Calculated properties

According to DFT (r2SCAN), ZnCr8Nb3 in P3m1 (remark: doubtful: it includes the strain energy of another functional's geometry) has an enthalpy of formation of 0.2 eV atom⁻¹.